Simulation summary

optB88-vdW//rev-vdW-DF2 run on reaction 3 [AlCl3]2(g) + 1/2 [ScBr3]2(g) + 6 H2(g) → Al3Sc(s) + 3 AlBrCl2(g) + 12 HCl(g) (remark: this method missed its lab check, putting depositions too far uphill) finished: reaction energy (electronic) = 17.40 eV, ΔG_rxn (200 °C, each gas at 1 bar) = 13.23 eV, ΔG_rxn (300 °C, each gas at 1 bar) = 12.39 eV, ΔG_rxn (400 °C, each gas at 1 bar) = 11.57 eV
RPBE//rev-vdW-DF2 run on reaction Rh(EtCp)(CO)2(g) → Rh(s) + 19/20 cyclo[C(CHCH3)CHCHCHCH](g) + 2 CO(g) + 7/20 CH4(g) (remark: this method missed its lab check, putting depositions too far uphill) finished: reaction energy (electronic) = 1.94 eV, ΔG_rxn (200 °C, each gas at 1 bar) = 0.13 eV, ΔG_rxn (300 °C, each gas at 1 bar) = -0.21 eV, ΔG_rxn (400 °C, each gas at 1 bar) = -0.55 eV